DFT results

| crystal | space group | functional | formation enthalpy [eV/atom] |
|---|---|---|---|
| rhombohedral BaPd4O8 | R-3m | DFT-HSE06 | -0.62 |